First-principles data

## TlCu2NbS4 in Ama2
r2SCANh results
volume: 23.6 Å³ per atom